Calculated properties

compound & space group & theory & longitudinal speed of sound in a polycrystal [km/s] & transverse speed of sound in a polycrystal [km/s] & elastic Debye temperature [K] \\
\hline
hexagonal FeCoPt & P6̄m2 & DFT-PBEsol & 5.191 & 2.747 & 394.3 \\
Sc6MgZnO2 & Fm-3m & DFT-HSE06 & 7.287 & 4.510 & 573.5 \\
tetragonal Sc₄AsP₂Se & P4/mmm & DFT-PBEsol & 6.550 & 3.868 & 479.5 \\
cubic ZrMnZn₄ & F4̄3m & DFT-PBEsol & 5.334 & 3.094 & 421.7 \\
monoclinic InAlGa₄PAs₅ & Cm & PET-OMat-S (machine-learned potential) & 4.794 & 2.779 & 317.5 \\
orthorhombic FeZn₂ & Cmcm & DFT-PBEsol & 4.923 & 2.550 & 365.2 \\
cubic HfGe & Fm3̄m & PET-OMAD-S (machine-learned potential) & 4.327 & 2.371 & 293.4 \\
InAl3Ga2PAs5 & Cm & PET-OMat-S (machine-learned potential) & 5.144 & 2.965 & 339.5 \\